First-principles data

| crystal | system | theory | remark | result |
|---|---|---|---|---|
| CH3CCHC(a) → CH2CCHC(a) + H(a) on the Ru(10-15) facet | - | RPBE//rev-vdW-DF2 | not checked against measurements | reaction energy (each species adsorbed separately) 0.05 eV |
| bare amorphous Al2O3 | reaction O-[C4H12NSi]* + HfCl4 → O-HfCl3* + [C4H12NSi]Cl* at a full inhibitor layer of (dimethylamino)trimethylsilane (bound by SiMe3(NMe2) → SiC4H12N* + CH3*; 0.9 per nm²), 1.11 nm² cell | r²SCAN+rVV10 | not checked against measurements; one patch of a glass that a learned potential made | reaction energy (from the separated reactants to the adsorbed products) -1.31 eV |
| Si0.5Ge0.5(100)-(2×1), with one F on each dimer atom | etch step F(g) → F (on the site's own Ge), with the surface's Ge-F parted (the first reaction of F• near the Ge-Si back bond of (*Si)GeF3; once the site has reacted with 2 F2), at a site where one Ge atom starts bonded to F at 1.70, F at 1.74, F at 1.75, Si at 2.38 Å, 1.22 nm² cell | RPBE//r²SCAN+rVV10 | not checked against measurements; its electronic state is in doubt; one random arrangement of the alloy | reaction energy (from the separated reactants to the product) -3.35 eV |
| amorphous SiO2 film surface with an areal OH density of 4.1/nm² | reaction O-H* + HfCpCl3 → O-Hf(C5H5)Cl2* + HCl (HfCpCl3 = trichloro(cyclopentadienyl)hafnium), surface cell area 1.45 nm² | r²SCAN+rVV10 | not checked against measurements; one patch of a glass that a learned potential made; the slab has a lower form | reaction energy (from the separated reactants to the adsorbed products) -0.78 eV; reaction energy (from the separated reactants to the separated products) -0.43 eV; desorption energy of the gaseous product 0.35 eV |
| H-elimination step cyclo[CCHCHCHCHCH]* → cyclo[CCHCHCCHCH]* + H* on an W(110) slab | - | rev-vdW-DF2 | not checked against measurements | reaction energy (each species adsorbed separately) -0.11 eV |
| amorphous Ta2O5 film surface with an areal OH density of 4.7/nm² | reaction [C2H5O]* + Hf(NMe2)4 → NMe2* + [C2H5O]Hf(NMe2)3 (Hf(NMe2)4 = tetrakis(dimethylamido)hafnium) at a full inhibitor layer of ethanol (bound by EtOH + OH* → C2H5O* + H2O; 4.7 per nm²), less one molecule per cell,, surface cell area 1.27 nm² | r²SCAN+rVV10 | not checked against measurements; one patch of a glass that a learned potential made; the slab has a lower form | reaction energy (from the separated reactants to the separated products) -0.17 eV |
| otherwise bare GaN(11-20) | reaction H2(g) + CH3* → H* + CH4(g) (exchange with a surface group; the molecule's H atom bonds to the surface group's C atom, and the rest of the molecule stays on the surface) at a surface Ga atom, N-H at a neighbouring site, 1.14 nm² periodic surface cell | RPBE//r²SCAN+rVV10 | not checked against measurements | reaction energy (from the separated reactants to the separated products) 0.00 eV; reaction energy (from the separated reactants to the adsorbed products, before desorption) 0.17 eV; desorption energy of the gaseous product -0.17 eV |
| the reaction MoOBr* → MoO* + Br* on Mo/N-terminated β-Mo2N(001) | - | optB88-vdW//rev-vdW-DF2 | this method puts whole depositions too far uphill | reaction energy (each species adsorbed separately) 0.68 eV |
| Ti(0001) with 3.4 F per nm² on its terrace | etch step *TiF2 + *F → TiF3(g) (the Ti is an adatom, and takes F from the terrace), 1.19 nm² cell | RPBE//r²SCAN+rVV10 | not checked against measurements; its electronic state is in doubt; r2SCAN+rVV10's magnetism here may be an artefact | reaction energy (to the adsorbed products, before desorption) 0.54 eV; reaction energy (to the adsorbed product in its lowest form found) 0.14 eV |
| the reaction Si2* → 2 Si* on Co/Si-terminated CoSi(100) | - | RPBE//rev-vdW-DF2 | not checked against measurements | reaction energy (each species adsorbed separately) 0.33 eV |
| the reaction RhF6* + AlH2* → RhF5* + AlH2F* on Rh(111) | - | rev-vdW-DF2 | this method puts whole depositions too far uphill; a bond is so stretched that an adsorbate may be little more than its pieces | reaction energy (each species adsorbed separately) -3.43 eV |
| loss of one H atom from adsorbed CH3CCHCCH2 to the surface, forming CH2CCHCCH2* and H*, on Al-terminated CuAl2(001) (θ phase) | - | RPBE//rev-vdW-DF2 | not checked against measurements | reaction energy (each species adsorbed separately) 0.72 eV |